| Formula | Space group | Theory | Net moment [μB per atom] |
|---|---|---|---|
| Ni3 Rh2 | #139 | r²SCAN+rVV10 | 0.89 |